CuF$_{6}$Ti [P-1, no. 2] by r2SCAN -> conduction-band density-of-states effective mass 18 m_e, N$_{c}$ at 300 K 1.9e+21 per cm³, energy separation to the next conduction band of the same spin 1.44 eV, hole effective mass m$_{h}$* 19 m_e, effective hole mass for density of states calculations 13 m_e, hole effective density of states (Nv) at 300 K 1.2e+21 per cm³
C4H7KO6 [Cc] by r²SCAN+rVV10 -> E_above_hull 103 meV/atom, crystal binding energy relative to isolated atoms 4.61 eV atom⁻¹, theoretical density 1.83 g/cm3